Calculations on NbMoCN (Pmm2) with GGA-PBEsol (remark: doubtful: it includes the strain energy of another functional's geometry) yield a ΔE relative to the P3m1 ordered structure (25% unlike pairs) of 7.978 meV atom⁻¹.

With SCAN, we obtain for Pt4S3Se5 (P3m1) (P3m1 order with 38% unlike pairs) (remark: doubtful: it includes the strain energy of another functional's geometry) a ΔE relative to the P3m1 ordered structure (25% unlike pairs) of 2.106 meV atom⁻¹.